First-principles data

Calculations on a surface Ir atom (bonded to 9 Ir, and to C of the adsorbate; 0.1 Å above the adsorbate-free surface's top heavy atom; one of 4 alike) beside intact adsorbed hexafluorobutadiene on clean Ir(111) (adsorption density 0.98 nm⁻²) with RPBE ΔSCF on r2SCAN+rVV10 geometries (remark: its lab check passed, but had no case like this) yield an Ir 4f7/2 BE (vs. E_F, one-point calibration to experiment) of 60.56 eV and a ΔBE(Ir 4f7/2) vs. the substrate peak of -0.25 eV. With DFT-PBEsol, we obtain for S substituting for Si at the (114)[1-10] symmetric tilt grain boundary in C11b WSi2 (one solute atom per 0.82 nm²) (remark: not checked against measurements) an E_seg,min (from a substitutional site in bulk WSi2, negative if bound) of -1.31 eV.